gas-phase dissociation Nb(NtBu) → Nb + NtBu
functional: CCSD(T)//ωB97X-D3(BJ)
remark: not checked against measurements; some of this molecule's thresholds have a large triples correction
bond dissociation energy at 0 K: 5.54 eV